Calculated properties

PtS7SnTeV2 (Cm, No. 8)
functional: LDA
remark: doubtful: it includes the strain energy of another functional's geometry
Sn3PtS7Te–V3PtS7Te mixing energy (R3m endmembers as reference): 37.27 meV/atom